DFT results

transition-state theory on r2SCAN+rVV10 predicts that the reaction Mo(PhEt)2 → Mo(PhEt)* + PhEt* (Mo(PhEt)2 = bis(ethylbenzene)molybdenum) at a full inhibitor layer of butylphosphonic acid (bound by BuPO3H2 → PC4H10O3* + ½ H2; 5.6 per nm²) on bare TiN(100) (1.78 nm² cell, gas at 10 Pa) (remark: not checked against measurements; a surface atom is drawn up, over an unknown barrier; from a constrained structure, not a true saddle; its electronic state is in doubt; the final products' energy is unknown; the inhibitors move aside, over an unknown barrier; with estimated vibrations) has a log10 of the net rate per site in s⁻¹, ignoring competing reactions (150 °C) of -126.2, a log10 of the net rate per site in s⁻¹, ignoring competing reactions (250 °C) of -102.5 and a log10 of the net rate per site in s⁻¹, ignoring competing reactions (350 °C) of -86.3.
transition-state theory on optB88-vdW//r2SCAN+rVV10 gives the reaction O-H* + Ru(EtCp)2 → O-Ru(EtCp)* + EtCpH (Ru(EtCp)2 = bis(ethylcyclopentadienyl)ruthenium) at a full inhibitor layer of (dimethylamino)trimethylsilane (bound by SiMe3(NMe2) + H* → SiC3H9* + C2H7N; 2.0 per nm²), less one molecule per cell, on (0001) surface of β-Si₃N₄ with 6.0 OH and 6.0 NH groups per square nanometre (cell footprint 1.50 nm², gas pressure set to 10 Pa) (remark: not checked against measurements; from a constrained structure, not a true saddle; the slab has a lower form; with estimated vibrations) a log10 of the net rate per site in s⁻¹, ignoring competing reactions (150 °C) of -12.1, a log10 of the net rate per site in s⁻¹, ignoring competing reactions (250 °C) of -7.8 and a log10 of the net rate per site in s⁻¹, ignoring competing reactions (350 °C) of -5.7.
transition-state theory on r2SCAN+rVV10 predicts that the reaction O-H* + MoO2Cl2 → O-MoO2Cl* + HCl at a full inhibitor layer of acetylacetone (enol) (bound by Hacac + OH* → C5H7O2* + H2O; 3.0 per nm²) on hydroxylated monoclinic ZrO₂(1̄11) with 4.5 bridging OH nm⁻² (cell footprint 1.33 nm², gas pressure set to 10 Pa) (remark: not checked against measurements; with estimated vibrations) has a log10 of the net rate per site in s⁻¹, ignoring competing reactions (250 °C) of -3.9, a log10 of the net rate per site in s⁻¹, ignoring competing reactions (400 °C) of -3.4 and a log10 of the net rate per site in s⁻¹, ignoring competing reactions (550 °C) of -3.0.
transition-state theory on r2SCAN+rVV10 predicts that the reaction Hf(NO3)4 → HfN4O12* (with its ring open) at a full inhibitor layer of acetic acid (bound by AcOH → C2H3O2* + ½ H2; 6.7 per nm²), less one molecule per cell, on clean Cu(111) surface (cell footprint 1.48 nm², gas pressure set to 10 Pa) (remark: not checked against measurements; the inhibitors move aside, over an unknown barrier; the top may be a constrained point on the way into the layer; with estimated vibrations) has a log10 of the net rate per site in s⁻¹, ignoring competing reactions (150 °C) of 4.1, a log10 of the net rate per site in s⁻¹, ignoring competing reactions (250 °C) of 4.0 and a log10 of the net rate per site in s⁻¹, ignoring competing reactions (350 °C) of 3.9.
transition-state theory on optB88-vdW//r2SCAN+rVV10 gives the reaction HfCp2Me2 → Hf(C5H5)2Me* + Me* (HfCp2Me2 = bis(cyclopentadienyl)dimethylhafnium) at a full inhibitor layer of butanal (bound by butanal → C4H7O* + ½ H2; 4.0 per nm²), less one molecule per cell, on bare W(110) (1.48 nm² cell, gas at 10 Pa) (remark: not checked against measurements; a higher saddle may lie on the way; from a constrained structure, not a true saddle; other bonds change too; the inhibitors move aside, over an unknown barrier; the top may be a constrained point on the way into the layer; with estimated vibrations) a log10 of the net rate per site in s⁻¹, ignoring competing reactions (150 °C) of 2.9, a log10 of the net rate per site in s⁻¹, ignoring competing reactions (250 °C) of 1.3 and a log10 of the net rate per site in s⁻¹, ignoring competing reactions (350 °C) of -1.5.
transition-state theory on r2SCAN+rVV10 gives the reaction Mo(MeCp)(CO)2(NO) → Mo(MeCp)(CO)2(NO)* (between the inhibitors; Mo(MeCp)(CO)2(NO) = dicarbonyl(methylcyclopentadienyl)(nitrosyl)molybdenum) at a full inhibitor layer of (dimethylamino)trimethylsilane (bound by SiMe3(NMe2) → SiC5H14N* + ½ H2; 2.0 per nm²) on clean Mo(110) surface (cell footprint 1.54 nm², gas pressure set to 10 Pa) (remark: not checked against measurements; from a constrained structure, not a true saddle; the inhibitors move aside, over an unknown barrier; the top may be a constrained point on the way into the layer; with estimated vibrations) a log10 of the net rate per site in s⁻¹, ignoring competing reactions (150 °C) of -0.4, a log10 of the net rate per site in s⁻¹, ignoring competing reactions (250 °C) of -0.7 and a log10 of the net rate per site in s⁻¹, ignoring competing reactions (350 °C) of -0.9.
transition-state theory on r2SCAN+rVV10 gives the reaction O-H* + Hf(NMe2)4 → O-Hf(NMe2)3* + HNMe2 (Hf(NMe2)4 = tetrakis(dimethylamido)hafnium) at a full inhibitor layer of iodoethane (bound by EtI → C2H5* + I*; 1.7 per nm²) on amorphous HfO₂ film surface with an areal OH density of 6.7/nm² (cell footprint 1.19 nm², gas pressure set to 10 Pa) (remark: not checked against measurements; crowded by its periodic images; one patch of a glass that a learned potential made; other bonds change too; with estimated vibrations) a log10 of the net rate per site in s⁻¹, ignoring competing reactions (150 °C) of 4.1, a log10 of the net rate per site in s⁻¹, ignoring competing reactions (250 °C) of 4.1 and a log10 of the net rate per site in s⁻¹, ignoring competing reactions (350 °C) of 4.0.
transition-state theory on HSE06-D3(BJ)//r2SCAN+rVV10 gives the reaction O-H* + HfCp2Cl2 → O-Hf(C5H5)Cl2* + CpH (HfCp2Cl2 = dichlorobis(cyclopentadienyl)hafnium) at a full inhibitor layer of acetic acid (bound by AcOH + OH* → C2H3O2* + H2O; 3.4 per nm²), less one molecule per cell, on amorphous SiO₂ film surface with an areal OH density of 4.1/nm² (cell footprint 1.45 nm², gas pressure set to 10 Pa) (remark: not checked against measurements; one patch of a glass that a learned potential made; the slab has a lower form; with estimated vibrations) a log10 of the net rate per site in s⁻¹, ignoring competing reactions (150 °C) of -13.1, a log10 of the net rate per site in s⁻¹, ignoring competing reactions (250 °C) of -11.2 and a log10 of the net rate per site in s⁻¹, ignoring competing reactions (350 °C) of -9.9.
transition-state theory on r2SCAN+rVV10 gives the reaction Hf(NEtMe)4 → C12H31HfN4* + H* (by C-H scission; Hf(NEtMe)4 = tetrakis(ethylmethylamido)hafnium) at a full inhibitor layer of butylphosphonic acid (bound by BuPO3H2 → PC4H10O3* + ½ H2; 5.7 per nm²) on clean Ru(0001) surface (cell footprint 1.57 nm², gas pressure set to 10 Pa) (remark: not checked against measurements; a structure isn't fully relaxed; a surface atom is drawn up, over an unknown barrier; from a constrained structure, not a true saddle; its electronic state is in doubt; the final products' energy is unknown; the inhibitors move aside, over an unknown barrier; the reference layer relaxed to a lower form; with estimated vibrations) a log10 of the net rate per site in s⁻¹, ignoring competing reactions (150 °C) of -102.9, a log10 of the net rate per site in s⁻¹, ignoring competing reactions (250 °C) of -84.6 and a log10 of the net rate per site in s⁻¹, ignoring competing reactions (350 °C) of -72.1.
transition-state theory on HSE06-D3(BJ)//r2SCAN+rVV10 predicts that the reaction PCl3 → PCl2* + Cl* on H-terminated Si(100)-(2×1), one H per surface dimer atom (cell footprint 1.18 nm², gas pressure set to 10 Pa) (remark: r2SCAN+rVV10 missed its lab check on sticking probabilities; with estimated vibrations) has a log10 of the net rate per site in s⁻¹, ignoring competing reactions (150 °C) of -12.9, a log10 of the net rate per site in s⁻¹, ignoring competing reactions (250 °C) of -10.5, a log10 of the net rate per site in s⁻¹, ignoring competing reactions (350 °C) of -8.8 and a log10 of the net rate per site in s⁻¹, ignoring competing reactions (450 °C) of -7.6.
transition-state theory on optB88-vdW//r2SCAN+rVV10 predicts that the reaction O-[C4H12NSi]* + Hf(NMe2)4 → O-Hf(NMe2)3* + [C4H12NSi]NMe2 (Hf(NMe2)4 = tetrakis(dimethylamido)hafnium) at a full inhibitor layer of bis(dimethylamino)dimethylsilane (bound by SiMe2(NMe2)2 + H* → SiC4H12N* + C2H7N; 1.8 per nm²), less one molecule per cell, on amorphous Al₂O₃ film surface with an areal OH density of 7.2/nm² (cell footprint 1.11 nm², gas pressure set to 10 Pa) (remark: not checked against measurements; crowded by its periodic images; from a constrained structure, not a true saddle; one patch of a glass that a learned potential made; the slab has a lower form; with estimated vibrations) has a log10 of the net rate per site in s⁻¹, ignoring competing reactions (150 °C) of -6.9, a log10 of the net rate per site in s⁻¹, ignoring competing reactions (250 °C) of -5.9 and a log10 of the net rate per site in s⁻¹, ignoring competing reactions (350 °C) of -5.8.
transition-state theory on optB88-vdW//r2SCAN+rVV10 predicts that the reaction O-H* + Ru(EtCp)2 → O-Ru(EtCp)* + EtCpH (Ru(EtCp)2 = bis(ethylcyclopentadienyl)ruthenium) at a full inhibitor layer of pyridine (bound by pyridine + H* → C5H6N*; 1.4 per nm²), less one molecule per cell, on amorphous TiO₂ film surface with an areal OH density of 4.1/nm² (cell footprint 1.46 nm², gas pressure set to 10 Pa) (remark: not checked against measurements; one patch of a glass that a learned potential made; with estimated vibrations) has a log10 of the net rate per site in s⁻¹, ignoring competing reactions (150 °C) of -7.7, a log10 of the net rate per site in s⁻¹, ignoring competing reactions (250 °C) of -6.4 and a log10 of the net rate per site in s⁻¹, ignoring competing reactions (350 °C) of -5.6.